Calculated properties

Formula	Symmetry	Case	Theory	Remark	Result
GaInSe2	P4/mmm	-	SevenNet-l3i5 (machine-learned potential)	-	lowest optical phonon frequency at Γ (imaginary shown as negative) 54.39 cm^-1
Al2AsSb	R3m	under uniaxial strain of +3% in the [11-20] direction, other dimensions fixed	SevenNet-0 (machine-learned potential)	-	lowest optical phonon frequency at Γ (imaginary shown as negative) 67.39 cm^-1
F12GeK2W	Cmmm	-	PET-MAD-S 1.6 (machine-learned potential)	-	lowest optical phonon frequency at Γ (imaginary shown as negative) -39.01 cm^-1
Al2In4P3Sb3	P3m1	-	MACE-MPA-0 (machine-learned potential)	-	lowest optical phonon frequency at Γ (imaginary shown as negative) 25.86 cm^-1
Ag3Pt	Pnnm	-	EAM (force field)	-	lowest optical phonon frequency at Γ (imaginary shown as negative) 44.11 cm^-1
hcp Ni	P63/mmc	-	DFT (r2SCAN)	-	lowest optical phonon frequency at Γ (imaginary shown as negative) 110.6 cm^-1
WMoN2	P63/mmc	-	DFT-PBE	-	lowest optical phonon frequency at Γ (imaginary shown as negative) 75.33 cm^-1
CdMn2SiO6	P-3m1	-	MACE-MPA-0 (machine-learned potential)	not the ground state	lowest optical phonon frequency at Γ (imaginary shown as negative) -114.9 cm^-1
orthorhombic lithium magnesium nitride	-	(100) in-plane biaxial strain of -4.5%, no out-of-plane cell relaxation	DFT-PBEsol	-	lowest optical phonon frequency at Γ (imaginary shown as negative) 181.7 cm^-1; mean electronic dielectric constant ε_∞ 4.877
O4Pb3Zn	P4mm	+0.5% [100] uniaxial strain	PBE+D3(BJ)	-	lowest optical phonon frequency at Γ (imaginary shown as negative) 28.45 cm^-1; mean electronic dielectric constant ε_∞ 6.337; directionally averaged long-wavelength refractive index 2.517
Hf2N4Sn	Imma	-	PET-MAD-S 1.6 (machine-learned potential)	-	lowest optical phonon frequency at Γ (imaginary shown as negative) 76.41 cm^-1
pyrite-type MgTe2	Pa-3	+1.5% biaxial strain in the (111) plane, other dimensions held	PET-OMat-S+D3(BJ) (machine-learned potential)	-	lowest optical phonon frequency at Γ (imaginary shown as negative) 56.21 cm^-1
B4Hf5N	R-3m	-	MACE-MPA-0 (machine-learned potential)	-	lowest optical phonon frequency at Γ (imaginary shown as negative) 60.64 cm^-1
K4P2Zn	R-3m	-	DFT-PBEsol	-	lowest optical phonon frequency at Γ (imaginary shown as negative) 52.43 cm^-1
rhombohedral GaLaO3	R-3c	-1.2% isotropic strain within the (0001) plane	DFT (r2SCAN)	-	lowest optical phonon frequency at Γ (imaginary shown as negative) -41.61 cm^-1
GeS8Sb4Sn	Cm	-	PET-OMAD-S (machine-learned potential)	-	lowest optical phonon frequency at Γ (imaginary shown as negative) -130.6 cm^-1